Calculated properties

Mg6Te5Se [P31m] by MACE-MPA-0 (machine-learned potential) → transverse speed of sound in a polycrystal 1.902 km/s, elastic Debye temperature 197.9 K
Pb₅SSe₂Te₂ [R3m, No. 160] by HSE03 → calculated band gap 0.65 eV